First-principles data

Formula, Space group, Case, Theory, "Near-Fermi-level density of states (DOS, window half-width ≈ 0.2 eV) [states/eV per atom]"
Mo1 Se4 Ta1, #8, "two-dimensional (2D) nanosheet, 2-layer", PBE+D3(BJ), 0.587